Computed values

- amorphous Ta71Ge5Te24 oxide: r2SCAN with HSE06's shift (remark: a learned potential made the glass) calculated Tauc gap 4.332 eV, refractive index at 633 nm 2.088